Calculated properties

tantalum heminitride in P-31m, No. 162, vacancy-assisted Co migration, on Ta's site, paired with a vacancy of Ta / RPBE on r2SCAN geometries (remark: not checked against measurements; a lower path may be missing; activation energies built on it missed their lab check) / in-plane migration barrier, (001) plane: 3.03 eV / upper bound on the migration barrier for three-dimensional diffusion: 3.09 eV / E_saddle,max (solute hops) − E_min (solute–vacancy pair): 1.55 eV
titanium disilicide in Fddd, No. 70, Nb_Si, with a the shortest axis and c the longest / r²SCAN (remark: not checked against measurements) / formation energy relative to the most stable Nb site in the extreme Ti-rich limit, where a native defect has zero formation energy: 0.70 eV / formation energy relative to the most stable Nb site in the extreme Si-rich limit, where a native defect has zero formation energy: 6.19 eV / formation energy relative to the most stable Nb site, at the midpoint of the chemical potential range: 3.44 eV
clean Cu(111), reaction RuO4 → RuO3* + O* at a full inhibitor layer of diethyl sulfide (bound by Et2S → C4H9S* + ½ H2; 2.7 per nm²), less one molecule per cell,, 1.48 nm² cell, gas at 10 Pa / transition-state theory on rev-vdW-DF2//r2SCAN+rVV10 (remark: not checked against measurements; its electronic state is in doubt; with estimated vibrations) / Arrhenius activation energy referenced to the adsorbed state at 250 °C: 0.86 eV / decadic logarithm of the rate coefficient in s⁻¹ for reaction out of the adsorbed state at 250 °C: 4.9 / base-10 logarithm of the reverse rate coefficient in s⁻¹ at 250 °C: 9.8 / log10 of the forward rate per site in s⁻¹ at 250 °C, ignoring the reverse reaction: 4.2
gaseous ScCl2(NHMe)⁻, doublet, anion of: dichloro(methylamido)scandium / ωB97X-D3(BJ) / Hirshfeld partial charge on scandium: 0.20 e / Hirshfeld atomic charge of each Cl: -0.41 e / Hirshfeld charge on the methylamido ligand: -0.37 e / Hirshfeld spin on Sc: 0.93 / Hirshfeld N_α − N_β for each Cl atom: 0.02 / Hirshfeld spin population on the methylamido ligand: 0.03
aqueous-phase scission of the silicon–tin bond in Si(OH)3-SnH3 (a molecular model for SiGeSn) by the F⁻ ion, 3 further explicit waters, etchant at 1 mol/L, associative path / LC-ωPBE-D3(BJ)/SMD//B3LYP-D4 (remark: this method missed its lab check; the change with temperature is unreliable) / log₁₀(k_TST/s⁻¹) per bond (80 °C, [etchant] = 1 M): 4.8
amorphous Ga-Zn-O with Ga:Zn = 1:1, Ga atom (neighbours O at 1.80, 1.82 and 1.83 Å; nearest metal Ga at 3.06 Å; 1.78 Å from the defect) at an O vacancy (charge +1; the missing O was bonded to 3 Ga; nearest metals Ga at 1.8 Å, Ga at 2.0 Å, Ga at 2.1 Å, Zn at 3.3 Å and Zn at 3.6 Å) / LAK on r2SCAN geometries (remark: not checked against measurements; a learned potential made the glass; the isotropic part lacks core polarization; this form is never the stable one in HSE06) / Fermi contact term of the ⁶⁹Ga nucleus: 183 MHz / ⁶⁹Ga hyperfine tensor eigenvalue closest to zero: 157 MHz / intermediate-magnitude principal value of the ⁶⁹Ga hyperfine tensor: 159 MHz / ⁶⁹Ga hyperfine tensor eigenvalue of greatest magnitude: 235 MHz
B-diniobium pentoxide, Cl_O, on the 8f site with 2 Nb neighbours at a mean 1.94 Å / r²SCAN / number of singly occupied orbitals in the +1 charge state: 0.0 / number of singly occupied orbitals in the 0 charge state: 1
aqueous cleavage of the In-O bond of In(OH)2(H2O)-OZn(OH)(H2O)2 (a cluster model of an oxide of In, Ga, Zn or Sn, such as IGZO or ITO) by HCl, 3 further explicit waters, etchant at 1 mol/L, its parts already together, a path on which the metal first binds the new group / LC-ωPBE-D3(BJ)/SMD//B3LYP-D4 (remark: this method missed its lab check; includes the metal's uptake of water; the metal may hold too few waters; forms with a further bridge, which can be much lower, were left out) / free energy of the pre-reaction complex with respect to the isolated reactants at 25 °C: -57.6 kJ/mol / activation free energy from the separated reactants to the first transition state (In–Cl bond formation) at 25 °C: -44.2 kJ/mol / free energy of intermediate 1 (bond not yet cleaved, new ligand other than water bound to the metal) at 25 °C with respect to the separated reactants: -74.3 kJ/mol / Gibbs free energy of the second transition state (H transfer) relative to the separated reactants at 25 °C: -51.8 kJ/mol / free energy of intermediate 2, with the bond unbroken and a new non-aqua ligand on the metal centre, relative to the isolated reactants at 25 °C: -51.0 kJ/mol / ΔG(TS3, In–O cleavage) vs. separated reactants at 25 °C: -47.0 kJ/mol
W in Im-3m, interstitial W at the 1/2⟨111⟩ edge dislocation, Burgers vector 1/2⟨111⟩, line along ⟨112⟩, glide plane (110), one defect per 7.7 Å of line / r2SCAN on PBEsol geometries (remark: this method missed its lab check; may not be converged with the cell's size) / binding energy to the dislocation (positive = attractive): 9.47 eV
gaseous Ni(NH3), name: amminenickel / ωB97X-D3(BJ) (remark: a ground state's spin is unsure) / Hirshfeld partial charge on nickel: -0.23 e / Hirshfeld charge of the ammine ligand: 0.23 e
gas-phase reaction MoO2Br2 + Si(OOH)(OSiH3)3 → MoO2(OOSi(OSiH3)3)Br + HBr, second reactant: a molecular model of a hydroperoxide; surface modeled: silica / ωB97X-D3(BJ) (remark: the new group bends back onto the metal, which a surface may not allow) / Mo–O internuclear separation for the new bond in the first-listed product: 1.96 Å / Mayer bond order of the first product's new molybdenum–oxygen bond: 0.71 / Hirshfeld charge of Mo in the first product: 0.88 e
amorphous In-Zn-O with In:Zn = 5:1, O atom (bonded to 3 In; 1.64 Å from the defect) at interstitial H (charge -1; as a hydroxyl; nearest metals In at 2.6 Å, In at 2.7 Å, In at 2.8 Å, In at 2.9 Å and In at 2.9 Å) / r²SCAN (remark: such values missed their lab check; a learned potential made the glass; it may ionize in a larger cell; metals trap two of the electrons, and in HSE06 such forms are almost never as stable as charge +1; includes a lasting rearrangement of the glass) / oxygen-17 quadrupolar coupling C_Q: 3.07 MHz / asymmetry parameter of the nuclear quadrupole interaction: 0.53
c-elemental silicon, F_i–As_Si, charge +1, spin 1/2, about Cs symmetry, nucleus: Si with 1 F at 1.84 Å, 2 Si at 2.32 Å and 1 As at 2.40 Å, with the most spin / r2SCAN on HSE06 geometries (remark: this charge is never the stable one; probably depends on the cell's size; the isotropic part lacks core polarization) / isotropic hyperfine constant a(²⁹Si): -177 MHz / ²⁹Si anisotropic hyperfine parameter b (with A∥ = a + 2b): -25.0 MHz
4H-carborundum, As_C, 4H polytype, hexagonal (h) C site, charge +1, no free-carrier scattering, averaged over directions / HSE06 (partly with r2SCAN force constants) + T-matrix and Boltzmann transport (remark: the same calculation in r2SCAN missed its lab check on dopants that give free carriers; the defect's scattering is probably a little low) / concentration of defects at which the phonon thermal conductivity at room temperature falls by 10%: 2.3e+18 cm^-3 / concentration of defects at which the phonon thermal conductivity at room temperature falls by 50%: 5.5e+19 cm^-3
OH-terminated amorphous HfO2 (6.7 OH nm⁻²), C atom (bonded to 3 H and O) of intact adsorbed SiMe3(OMe), coverage 0.84 per nm² / r2SCAN ΔSCF on r2SCAN+rVV10 geometries (remark: its lab check passed, but had no case like this; one small patch, and a learned potential made the glass) / C 1s XPS peak position on a binding-energy scale zeroed at the adsorbate-free surface's vacuum level and calibrated with one measured line: 291.17 eV
hcp Ru(0001) under a thin melt-quenched SiO2 layer deposited with about 4 extra O atoms per nm², layer of 42 atoms per nm², mean of 2 samples, 101 Å² surface cell / r2SCAN + Boltzmann transport (remark: this method missed its lab check; a learned potential made the layer) / diffuse scattering fraction 1 - p (0 for specular scattering): 0.630 / (ρ − ρ_bulk)·d per surface of a thick film: 4.51 μΩ cm nm